Calculated properties

At the r²SCAN level, PbSc (No. 63) shows a V/N of 25.2 Å3/atom.

At the r2SCAN+SOC level, MoLaN₃ (No. 63) shows a formation energy of -1.05 eV per atom.

At the HSE level, BeCaBaSb₂ (No. 36) (under biaxial strain of +1.6% in the (100) plane, other dimensions fixed) shows a calculated direct band gap of 0.967 eV.

At the PET-OMAD-S (machine-learned potential) level, AlGa₄N₂As₃ (No. 160) (remark: without LO-TO splitting) shows a highest Γ-point phonon frequency of 605 1/cm.

At the optPBE-vdW level, AlScN₂ (No. 65) (remark: doubtful: the cell and its end members may not have kept one structure) shows an E_mix (ref. AlN and ScN, both P42/mnm) of 86.24 meV/atom.

At the rev-vdW-DF2 level, IrLiS₂ (No. 164) shows a mh* (harmonic average over directions) of 0.746 mₑ, a polycrystalline shear modulus in the Voigt-Reuss-Hill approximation of 45.21 GPa, a VRH-averaged elastic modulus E of 113.8 GPa, a C11 of 198.3 GPa and a C12 of 64.78 GPa.

According to N12, Cd₄BeS₅ (No. 82) (at a pressure of 1 GPa) has a calculated direct band gap of 1.817 eV.

According to PBEsol on HSE06 bands + SOC, Ca₂SSe (No. 123) (-0.75% isotropic strain within the (001) plane) has an electron mobility averaged over all directions at 300 K of 70.21 cm²/(V s), a 300 K electron mobility averaged within the strain plane of 71.45 cm²/(V s), an electron mobility perpendicular to the strained plane at 300 K of 67.72 cm²/(V s), a p-type carrier mobility at 300 K (orientational average) of 38.80 cm²/(V s), an average hole mobility in the strained plane at 300 K of 43.31 cm²/(V s) and a μp normal to the strained plane at 300 K of 29.78 cm²/(V s).

According to r²SCAN, SnAu₂Sr (No. 166) has an average DOS within approximately ±0.2 eV of the Fermi level of 0.353 states/eV per atom, a mean Fermi velocity ⟨vF⟩ of 9.286 10⁵ m/s, a directionally averaged bare plasma frequency of 5.577 eV, a ħω_p,ab of 6.656 eV, a direction-averaged ρλ of 15.83 10⁻¹⁶ Ω m² and a ρ0λ within the basal plane of 11.26 10⁻¹⁶ Ω m².

At the GGA-PBEsol level, ZnCdS₂ (No. 31) shows a V/N of 21.8 Å3/atom.

At the GGA-PBEsol level, AlNb₂TiC₂ (No. 194) (remark: without LO-TO splitting) shows a highest Γ-point phonon frequency of 670 1/cm.

According to GGA-PBEsol, AlCuSeS (No. 6) has an electron effective mass m* of 0.66 mₑ.